Calculated properties

HCOOH(a) → HCO(a) + OH(a) on Mo(321) precovered with 2.7 × 10¹⁴ CH₂CHCH₂/cm², in-plane cell area 1.11 nm²
functional: optB88-vdW//rev-vdW-DF2
remark: the same calculation in rev-vdW-DF2 missed its lab check on clean surfaces' barriers; any barrier to entering the layer is left out
transition-state level on the energy profile, with the gas-phase reactant as zero: -1.45 eV

reaction SiH₃N(CH₃)₂* → SiH₂N(CH₃)₂* + H* on Ru/Si-terminated CsCl-type RuSi(110) with 4.1 N(CH₃)₂ per nm² preadsorbed, in-plane cell area 0.97 nm²
functional: r2SCAN+rVV10//rev-vdW-DF2
remark: the same calculation in rev-vdW-DF2 missed its lab check on clean surfaces' barriers; the surface itself rearranges; the layer rearranges into a higher form than its reference, and a lower one may exist; an earlier saddle may be higher
transition-state level on the energy profile, with the gas-phase reactant as zero: -0.88 eV
ΔETS relative to the clean surface (gas-phase reference for both): 1.27 eV

the reaction Ru(CH2CHCHCH2)(PhEt)* → Ru(CH2CHCHCH)(PhEt)* + H* on Ru(10-15) precovered with 5.9 CO per nm², 1.69 nm² cell, PhEt: ethylbenzene
functional: optB88-vdW//rev-vdW-DF2
remark: the same calculation in rev-vdW-DF2 missed its lab check on clean surfaces' barriers; any barrier to entering the layer is left out
transition-state level on the energy profile, with the gas-phase reactant as zero: -3.26 eV

CuI* decomposition to Cu* + I* over Al-terminated θ-CuAl₂ (001) pre-covered by 15.7 Al nm⁻², in-plane cell area 1.46 nm²
functional: r2SCAN+rVV10//rev-vdW-DF2
remark: the same calculation in rev-vdW-DF2 missed its lab check on clean surfaces' barriers; the surface itself rearranges
transition-state level on the energy profile, with the gas-phase reactant as zero: -3.91 eV
ΔETS relative to the clean surface (gas-phase reference for both): -0.53 eV

reaction Co(EtCp)2* → Co(EtCp)* + (EtCp)* on Si-terminated CoSi2(111) precovered with 5.4 Cl per nm², in-plane cell area 1.49 nm²
functional: RPBE//rev-vdW-DF2
remark: the saddle has no imaginary mode on a rigid slab; any barrier to entering the layer is left out; DFT didn't follow the whole path; the saddle is mainly another motion than the bond's breaking
transition-state level on the energy profile, with the gas-phase reactant as zero: 2.10 eV

the reaction RuCp2* → Ru(Cp)* + (Cp)* on Al-terminated RuAl(100) precovered with 5.0 C2H5 per nm², 1.61 nm² cell
functional: RPBE//rev-vdW-DF2
remark: a lower path may have been missed; DFT didn't follow the whole path
transition-state level on the energy profile, with the gas-phase reactant as zero: 4.80 eV

dissociation of adsorbed Ti(CH₃)Cl₃ into Ti(CH₂)Cl₃* and H* on Al-terminated Al₃Ti(110) bearing 5.7 C₂H₅ per nm², in-plane cell area 1.4 nm²
functional: optB88-vdW//rev-vdW-DF2
remark: the same calculation in rev-vdW-DF2 missed its lab check on clean surfaces' barriers; the layer rearranges into a higher form than its reference, and a lower one may exist; a lower path may have been missed
transition-state level on the energy profile, with the gas-phase reactant as zero: 1.64 eV

elementary step Rh(hfac)(CO)₂* → Rh(CF₃C(O)CC(CF₃)O)(CO)₂* + H* on O-precovered Rh(111) (7.6 O/nm²), 1.57 nm² cell, hfac: hexafluoroacetylacetonate
functional: rev-vdW-DF2
remark: this method missed its lab check on clean surfaces' barriers; the layer has a lower arrangement that the search missed; the barrier may be too high, as the path starts above the reactants' lowest state; the surface itself rearranges; the layer rearranges into a higher form than its reference, and a lower one may exist; the search may have missed a lower arrangement of the layer
transition-state level on the energy profile, with the gas-phase reactant as zero: 0.61 eV
ΔETS relative to the clean surface (gas-phase reference for both): 2.62 eV

the reaction O2* → 2 O* on Ir(111) precovered with 3.1 acac per nm², 1.61 nm² cell, acac: acetylacetonate
functional: r2SCAN+rVV10//rev-vdW-DF2
remark: the same calculation in rev-vdW-DF2 missed its lab check on clean surfaces' barriers; the layer has a lower arrangement that the search missed; counts from the reactant's rearranged layer; the search may have missed a lower arrangement of the layer; any barrier to entering the layer is left out
transition-state level on the energy profile, with the gas-phase reactant as zero: -1.35 eV

the reaction SiH3Cl* → SiH2Cl* + H* on Ni/Si-terminated NiSi(111) precovered with 1.9 dmap per nm², 1.54 nm² cell, dmap: 1-dimethylamino-2-propoxide
functional: RPBE//rev-vdW-DF2
remark: the layer has a lower arrangement that the search missed
transition-state level on the energy profile, with the gas-phase reactant as zero: 0.58 eV

reaction AlCpCl2* → AlCl2* + (Cp)* on Al-terminated NiAl(100)
functional: r2SCAN+rVV10//rev-vdW-DF2
remark: the same calculation in rev-vdW-DF2 missed its lab check; the top lies below the separated reactants or products
transition-state level on the energy profile, with the gas-phase reactant as zero: -3.27 eV

TiSi₂(111) surface reaction SiH₃N(CH₃)₂* → SiH₂N(CH₃)₂* + H* (C54 structure, Si-terminated slab, 13.2 at./nm² of preadsorbed F), in-plane cell area 1.36 nm²
functional: RPBE//rev-vdW-DF2
remark: the layer has a lower arrangement that the search missed; the barrier may be too high, as the path starts above the reactants' lowest state; the surface itself rearranges; counts from the reactant's rearranged layer; the top may be too high, as its layer is in a higher form than the reactant's; the search may have missed a lower arrangement of the layer; may include a further rebuilding of the surface; the layer is metastable; any barrier to entering the layer is left out
transition-state level on the energy profile, with the gas-phase reactant as zero: 0.78 eV